DFT results

Calculations on La8As3SeS4 [R-3m] with r2SCAN+rVV10 yield an average partial charge on lanthanum by Bader partitioning of 1.61 e, an average partial charge on arsenic by Bader partitioning of -1.78 e, an average partial charge on selenium by Bader partitioning of -1.45 e and an average partial charge on sulfur by Bader partitioning of -1.53 e.
With r2SCAN meta-GGA, we obtain for silver rhodium fluoride (AgRhF4) [C2/c] a B/G ratio of 3.12, a speed of longitudinal sound waves of 3.23 km/s, a transverse acoustic velocity of 1.53 km/s, a Debye sound velocity v_D of 1.72 km/s, a θ_D of 211 K and a minimum lattice thermal conductivity of 0.59 W/m-K.